crystal; symmetry; functional; result
Li2CoP2O7; C2/c; r²SCAN+U; energy separation to the next valence band of the same spin 0.21 eV
RbMoF₄; No. 14; r²SCAN+U; energy separation to the next valence band of the same spin 0.03 eV
KMnBr₃; No. 62; r²SCAN+U+rVV10; energy separation to the next valence band of the same spin 0.06 eV
Ba2MnNbO6; I4/mmm; r²SCAN+U; energy separation to the next valence band of the same spin 1.03 eV
CsNaIrCl₆; No. 149; r²SCAN+rVV10; energy separation to the next valence band of the same spin 0.01 eV
Rb2InPuCl6; P21/c; r²SCAN+rVV10; "energy separation to the next valence band of the same spin 0.00 eV; E_VBM − E_VBM(opposite spin) 0.89 eV"
Li2AgGeF8; Cmmm; r2SCAN meta-GGA; energy separation to the next valence band of the same spin 0.33 eV
Ba₂ZnF₈; No. 12; r2SCAN meta-GGA; energy separation to the next valence band of the same spin 0.07 eV
RbCdVCl₆; No. 5; r²SCAN+U+rVV10; energy separation to the next valence band of the same spin 0.00 eV
AlV₃O₆; No. 5; r²SCAN+U; "energy separation to the next valence band of the same spin 0.27 eV; E_VBM − E_VBM(opposite spin) 0.33 eV"
Fe(SeO₃)F; No. 14; r²SCAN+U; energy separation to the next valence band of the same spin 0.00 eV
Na2FeAlO4; P2/m; r²SCAN+U; energy separation to the next valence band of the same spin 0.20 eV
NaNb2WO8; P-1; r²SCAN+U; energy separation to the next valence band of the same spin 1.60 eV
Na3Ni2FeO6; C2/m; r²SCAN+U; energy separation to the next valence band of the same spin 0.04 eV
Mg₂MnWO₆; No. 146; r²SCAN+U; energy separation to the next valence band of the same spin 0.02 eV
LaTiS₃; No. 62; r2SCAN meta-GGA; energy separation to the next valence band of the same spin 0.00 eV
Ac₂ScMoO₆; No. 14; r²SCAN+U; energy separation to the next valence band of the same spin 0.13 eV
Na2MnCl4; Pbam; r²SCAN+U; energy separation to the next valence band of the same spin 0.00 eV
ZnMnAl4Se8; P-4; r²SCAN+rVV10; energy separation to the next valence band of the same spin 0.01 eV
CsFeBP2O8(OH); P21/c; r²SCAN+U; energy separation to the next valence band of the same spin 0.03 eV
BaPd₂F₈; No. 12; r2SCAN meta-GGA; energy separation to the next valence band of the same spin 0.03 eV
TlFeSbF₆; No. 1; r²SCAN+U; "energy separation to the next valence band of the same spin 1.47 eV; E_VBM − E_VBM(opposite spin) 1.23 eV"
RbLiCo₂Br₈; No. 2; r²SCAN+U+rVV10; energy separation to the next valence band of the same spin 0.00 eV
FeU₂Se₅; No. 15; r2SCAN meta-GGA; energy separation to the next valence band of the same spin 0.22 eV
MnSc₂HfS₆; No. 146; r2SCAN meta-GGA; energy separation to the next valence band of the same spin 0.00 eV
U(P₂S₆)₂; No. 88; r²SCAN+rVV10; "energy separation to the next valence band of the same spin 0.00 eV; E_VBM − E_VBM(opposite spin) 0.64 eV"
Rb₂FeIF₆; No. 139; r²SCAN+U; energy separation to the next valence band of the same spin 0.17 eV
Sr₂BeUS₅; No. 36; r2SCAN meta-GGA; energy separation to the next valence band of the same spin 0.00 eV
K2AgVCl6; I4/m; r²SCAN+U+rVV10; energy separation to the next valence band of the same spin 0.01 eV
CoTa2O6; P42/mnm; r²SCAN+U; energy separation to the next valence band of the same spin 0.00 eV
Ac2MnO2Se2; P-4m2; r2SCAN meta-GGA; energy separation to the next valence band of the same spin 0.00 eV
Sr₂CuUO₆; No. 12; r2SCAN meta-GGA; energy separation to the next valence band of the same spin 0.16 eV